DFT results

Calculations on a neutral Se atom on Ge's site in hydrogen-terminated Ge(001)-2×1 surface (surface cell area 1.28 nm²) with HSE06-D3(BJ)//r2SCAN+rVV10 (remark: r2SCAN+rVV10 missed its lab check) yield a second-layer (first subsurface layer) segregation energy, referenced to the ninth layer, negative if favourable of -0.41 eV, a third-layer segregation energy between the dimer rows, referenced to the ninth layer, negative if favourable of -0.22 eV, an energy of the atom in the fourth layer between the dimer rows relative to the ninth layer of -0.06 eV, a segregation energy from layer 9 to layer 4 (beneath a dimer row), negative if favorable of 0.10 eV and a segregation energy from layer 9 to layer 6, negative if favorable of 0.00 eV. With RPBE//r2SCAN+rVV10, we obtain for a neutral S atom on Ge's site in chlorine-terminated Ge(001)-2×1 surface (surface cell area 1.28 nm²) (remark: r2SCAN+rVV10 missed its lab check) a second-layer (first subsurface layer) segregation energy, referenced to the ninth layer, negative if favourable of -0.50 eV, a segregation energy from layer 9 to layer 4 (beneath a dimer row), negative if favorable of -0.02 eV, a segregation energy from layer 9 to layer 6, negative if favorable of -0.03 eV and a segregation energy from layer 9 to the outermost layer with the Cl at that surface site desorbed as ½ Cl2, negative if favored of -0.19 eV.